Compound; System; Method; Remark; Quadrupole coupling C_Q of ¹¹⁵In [MHz]
amorphous InGaZnO4 (cooled at 270 K/ps); "In atom (bonded to 5 O; 3.05 Å from the defect) at interstitial H (charge +1; as a hydroxyl; nearest metals Zn at 2.4 Å, Zn at 2.5 Å, Ga at 2.6 Å, In at 2.8 Å and Zn at 2.8 Å)"; HSE06 on r2SCAN geometries; "such values missed their lab check, which had only other elements; a learned potential made the glass; includes a lasting rearrangement of the glass"; -169